First-principles data

The etch step (*Ge)GeHF2 + HF(g) + H2O(g) → *GeH + GeHF3(g) + H2O(g) (HF breaking the last Ge-Ge back bond, with H2O as the proton's relay) on Ge(111) with a single hydrogen atom chemisorbed on each first-layer germanium atom (in-plane cell area of 1.25 nm²) was studied in RPBE//r2SCAN+rVV10 (remark: r2SCAN+rVV10 missed its lab check on barriers; a lower path may exist), where its energy barrier from the adsorbed reactants to the transition state equals 1.87 eV, its transition-state energy relative to the separated reactants equals 1.64 eV and its reverse activation energy relative to the adsorbed products equals 1.50 eV. The etch step (*P)2(*PF)GaF → the surface without it + GaF(g) (GaF leaving; once the site has reacted with 1 F2) on clean GaP(110) slab (cell area 1.25 nm²) was studied in RPBE//r2SCAN+rVV10 (remark: not checked against measurements; a spin crossing wasn't calculated; a structure isn't fully relaxed; it's only for a move to another site; its electronic state is in doubt; the saddle may be that of another motion), where its barrier height equals 2.65 eV and its reverse activation energy from the adsorbed products equals 1.26 eV. Within RPBE//r2SCAN+rVV10, the reaction O-SiH3* + H2Se → O-SiH2(SeH)* + H2 (co-reactant's ligand exchange; following O-H* + SiH3(NiPr2) → O-SiH3* + HNiPr2; the grafted Si is bonded to one O of the surface) on α-cristobalite SiO2(101) with 4.9 single silanols per nm² (1.63 nm² cell) (remark: r2SCAN+rVV10 missed its lab check on barriers) is found to have an Ea (from the adsorbed state) of 1.67 eV, a transition-state energy relative to the separated reactants of 1.64 eV and a reverse activation energy relative to the adsorbed products of 2.15 eV. Within r2SCAN+rVV10, the reaction B(C2H5)2* → BH(C2H5)* + C2H4(g) (β-hydride elimination; the group's β H atom goes to the B atom that bore the alkyl) at the two atoms of one dimer (Si-B(C2H5)2 and Si-H) on otherwise passivated Si(001)-(2×1):H surface (simulation cell of area 2.36 nm²) (remark: not checked against measurements; a lower path may exist; no saddle was found) is found to have an activation energy Ea of 1.71 eV. The reaction SiH2Cl2 → SiH2Cl* + Cl* (dissociative adsorption) on bare Re(0001) surface (surface supercell of 1.05 nm²) was studied in rev-vdW-DF2//r2SCAN+rVV10 (remark: r2SCAN+rVV10 missed its lab check on barriers; a lower path may exist), where its activation barrier from the adsorbed state equals 0.33 eV, its transition-state energy relative to the separated reactants equals -2.21 eV and its ΔE‡_rev equals 0.84 eV. The reaction N-Ta(NtBu)(NEt2)2* + NH3 + NH3 → N-Ta(NtBu)(NH2)(NEt2)* + HNEt2 + NH3 (co-reactant's ligand exchange; following N-H* + Ta(NtBu)(NEt2)3 → N-Ta(NtBu)(NEt2)2* + HNEt2; the grafted Ta is bonded to one NH of the surface) on (0001) surface of β-Si3N4 covered with NH2 (6.0 nm⁻²) and NH (6.0 nm⁻²) (simulation cell of area 1.50 nm²) was studied in RPBE//r2SCAN+rVV10 (remark: r2SCAN+rVV10 missed its lab check on barriers), where its Ea (from the adsorbed state) equals 1.69 eV, its transition-state energy relative to the separated reactants equals 1.53 eV and its reverse activation energy relative to the adsorbed products equals 0.78 eV. Within HSE06-D3(BJ)//r2SCAN+rVV10, the reaction Ti(NMe2)4 → Ti(NMe2)3* + NMe2* (dissociative adsorption) on unpassivated InAs(110) surface (surface supercell of 1.57 nm²) (remark: r2SCAN+rVV10 missed its lab check on barriers; a higher saddle may lie on the way; the saddle covers only a later part of the step) is found to have an activation barrier from the adsorbed state of 0.45 eV, a transition-state energy relative to the separated reactants of -1.06 eV and an overall reaction barrier, maximum energy rise from any state to a subsequent state of 0.45 eV. The etch step (*Ge)GeF3 → *GeF + GeF2(g) (GeF2 leaving; once the site has reacted with 2 F2) on Si0.5Ge0.5(100)-(2×1) slab with every dimer atom bonded to a single F (cell area 1.22 nm²) was studied in r2SCAN+rVV10 (remark: this method missed its lab check on barriers; one random arrangement of the alloy; other bonds change too), where its barrier height equals 1.23 eV, its reverse activation barrier relative to an intermediate equals 0.83 eV and its Ea,overall (largest rise from any state to a later one, incl. desorption) equals 1.56 eV. The reaction B(C2H5)3(g) → B(C2H5)2* + C2H5* (dissociative adsorption; B(C2H5)2 goes to the Al adatom and C2H5 to the Al rest atom) at an adatom and the nearest rest atom (bare Al and bare Al) on clean (0001) face of AlN in the (2×2) aluminum-adatom phase (simulation cell of area 1.00 nm²) was studied in RPBE//r2SCAN+rVV10 (remark: r2SCAN+rVV10 missed its lab check on barriers), where its Ea (from the adsorbed state) equals 0.72 eV, its transition-state energy relative to the separated reactants equals 0.99 eV, its barrier ΔE‡ to the back reaction equals 0.49 eV and its effective barrier (largest climb from any state to a later one along the reaction path) equals 0.99 eV. The reaction Si-H* + InMe3 → Si-InMe2* + CH4 (ligand exchange on a hydrogen-ended surface) on 4H-SiC(0001), with one H on each top Si atom (0.98 nm² cell) was studied in HSE06-D3(BJ)//r2SCAN+rVV10 with a ωB97M-V cluster correction (remark: not checked against measurements; on the hexagonally stacked one of this polytype's two terraces), where its Ea (from the adsorbed state) equals 2.02 eV, its transition-state energy relative to the separated reactants equals 1.46 eV, its reverse activation energy relative to the adsorbed products equals 2.64 eV and its overall ΔE‡ including the desorption step (greatest rise from any state to any that follows it) equals 2.02 eV. The reaction Si-Si + HCl → Si-Cl + H-Si of one molecule with one Si-Si bond in amorphous hydrogenated silicon with 10 at.% hydrogen content (simulated as H12Si108) (at one 2.33 Å bond selected for its low-energy transition state, attacked Si coordinated to 4 Si, leaving Si to 4 Si at 89°, 111° and 134° to that bond) was studied in rev-vdW-DF2 on r2SCAN+rVV10 geometries (remark: barely checked against measurements; a learned potential made the glass; other bonds change too; probably about 0.2 eV too low, to judge by coupled cluster on molecules), where its ΔE‡ relative to the molecule's lowest minimum beside the bond equals 0.51 eV. The reaction InCH3(g) + H* → InH(CH3)* (insertion in a surface bond) at a surface N atom on H/GaN(000-1) (H adatoms at 0.75 per surface atom, 1.05 nm² cell) was studied in RPBE//r2SCAN+rVV10 (remark: not checked against measurements), where its activation barrier from the adsorbed state equals 1.51 eV, its transition-state energy relative to the separated reactants equals 1.12 eV and its ΔE‡_rev equals 1.08 eV.